Simulation summary

the aqueous reaction Si(CH3)3(OSiF3) + HF → Si(OH)(CH3)3 + SiF4 (undissociated molecules at 1 mol/L in pure water, no explicit solvent) was studied in LC-ωPBE-D3(BJ)/SMD//B3LYP-D4 (remark: checked against only a few measurements; the continuum hydrates HF too weakly), where its Gibbs energy of reaction at 25 °C equals 5.7 kJ/mol.
Within DFT-PBEsol, the symmetric Σ13 [001] tilt boundary on (320) planes in CsCl-type RuAl (remark: not checked against measurements; may depend on the cell's size) is found to have a grain boundary energy of 1.536 J/m².
Within RPBE//rev-vdW-DF2, the reaction SiCl2F2* → SiClF2* + Cl* on Si-terminated C49-TiSi2(021) (axes a < c < b) (remark: the saddle is mainly another motion than the bond's breaking; the reactant is unbound in this method, so this means little) is found to have an activation barrier from the adsorbed reactant of 0.84 eV.
Within PBEsol ΔSCF on r2SCAN+rVV10 geometries, a C atom (in C11H24HfN3, which has no bond to the surface; bonded to 3 H and N; 7.1 Å above the adsorbate-free surface's top heavy atom; one of 5 alike) of reacted HfCp(NMe2)3 (turned into C11H24HfN3 (with H from the slab, with no bond to the surface)) on Ru(0001) with 1 ML of H in fcc sites (coverage = 0.99/nm2) (remark: its lab check passed, but had no case like this; other products may be lower; the hole is probably overscreened in this small cell; a charge-transfer final state, so the main line may lie higher) is found to have a core-level C 1s binding energy (from the Fermi level, calibrated to one measured line) of 287.12 eV.